r²SCAN gives Ni5Zn2Si (I4/mmm) a plasma frequency of 4.86 eV, a rms Fermi velocity of 4.48 ×10⁵ m/s, a resistivity times mean free path of 9.98 ×10⁻¹⁶ Ω m², a lowest plasma frequency of 4.30 eV, a highest plasma frequency of 5.82 eV and a resistivity times mean free path along best axis of 7.53 ×10⁻¹⁶ Ω m².
r²SCAN gives Sc5HfAs6 (C2/m) a mean Bader basin volume (Sc) of 11.0 Å³, a mean Bader basin volume (Hf) of 14.1 Å³ and a mean Bader basin volume (As) of 29.1 Å³.
HSE06 predicts that GeNF (Cmc21) has a theoretical band gap of 4.48 eV.
r²SCAN+rVV10 predicts that Sr2SiTe2Se2 (P21/m) has a band centre from the valence band top (filled shells, Se 4p) of -2.77 eV.
r²SCAN gives Ac2RuO6 (P21/c) a sizes of spin moments (with spin-orbit coupling, Ru) of 1.01 μB and a net spin moment (with spin-orbit coupling) of 1.99 μB per formula unit.
r²SCAN predicts that Fe5Al2SiB2 (Pm) has a mean Bader basin volume (Fe) of 12.3 Å³, a mean Bader basin volume (Al) of 5.3 Å³, a mean Bader basin volume (Si) of 11.3 Å³ and a mean Bader basin volume (B) of 8.9 Å³.
r²SCAN+rVV10 predicts that Tl2PaI4Br2 (C2/m) has an electron density of states mass of 3.9 m_e, an effective density of conduction states at 300 K of 2e+20 per cm³, a distance to the next conduction band of its spin of 0.00 eV, a distance to the conduction bottom of the other spin of 0.42 eV, a hole density of states mass of 14 m_e and an effective density of valence states at 300 K of 1.3e+21 per cm³.
r²SCAN gives Zr2AlSe (Cmcm) a mean Bader charge (Zr) of 1.17 e, a mean Bader charge (Al) of -0.99 e and a mean Bader charge (Se) of -1.34 e.
r²SCAN+rVV10 gives CsYBeSe3 (Cmcm) a distance to the next valence band of 0.01 eV.
r²SCAN predicts that Sr2AuGe (P21/m) has an elastic constant (C11) of 65.2 GPa, an elastic constant (C12) of 27.7 GPa, an elastic constant (C13) of 26.7 GPa, an elastic constant (C22) of 81.5 GPa, an elastic constant (C23) of 26.6 GPa and an elastic constant (C33) of 63.8 GPa.
r²SCAN predicts that Mn2CrGe (F-43m) has a nearest neighbours (Cr–Ge) of 2.67 Å and a nearest neighbours (Mn–Mn) of 2.67 Å.
r²SCAN predicts that strontiohurlbutite (SrBe2(PO4)2) has a theoretical band gap of 6.54 eV.
r²SCAN+rVV10 predicts that Sr2C2I (P-1) has a mean interband ε2 from 800 to 2500 nm of 5.5.
r²SCAN gives SrPd3Ge2 (Imma) a bulk modulus of 106 GPa.
r²SCAN+rVV10 shifted to the HSE06 gap gives C8H14O10S2 (P21) an onset of direct absorption at 1 per μm of 6.39 eV, a theoretical onset above band gap of 0.12 eV, an onset of direct absorption at 10 per μm of 7.97 eV, a direct absorption at 589 nm of 0.00 per μm and an efficiency of an ideal solar cell 0.5 μm thick by direct absorption of 0.0 %.
r²SCAN gives AcPdIrO6 (P-31c) a distance to the next valence band of its spin of 0.38 eV.
r²SCAN predicts that Fe2CoSn (F-43m) has an energy of formation of 0.07 eV/atom.
r²SCAN+U predicts that Sr2BiNiO6 (I4/m) has a bulk over shear modulus of 2.28, a longitudinal sound speed of 5.47 km/s, a transverse sound speed of 2.88 km/s, a mean sound speed of 3.22 km/s, a Debye temperature of 408 K and a minimum lattice thermal conductivity of 1.1 W/(m K).
r²SCAN gives Y2CuGe (Amm2) a states at the Fermi level of 0.50 per eV per atom.
HSE06 gives BaPbTc2O8 (C2/m) a sizes of the largest moments within atomic spheres (Tc) of 0.42 μB and a sizes of the largest moments within atomic spheres (O) of 0.10 μB.
r²SCAN gives Sc2Mo4Al3C3 (Cmcm) a colour CIELAB (L*) of 76, a colour CIELAB (a*) of 1, a colour CIELAB (b*) of 6 and a colour CIELAB (C*) of 6.
r²SCAN gives BaScSi (P4/nmm) a nearest neighbours (Sc–Si) of 2.78 Å and a nearest neighbours (Ba–Si) of 3.50 Å.
r²SCAN+rVV10 gives C7H8AuBrN2 (P-1) an electron density of states mass of 1.5 m_e, an effective density of conduction states at 300 K of 4.7e+19 per cm³, a distance to the next conduction band of 1.00 eV, a hole mass of 7.5 m_e, a hole density of states mass of 9.4 m_e and an effective density of valence states at 300 K of 7.2e+20 per cm³.
r²SCAN gives Ni2Ga2Al (P-3m1) an energy of formation of -0.51 eV/atom.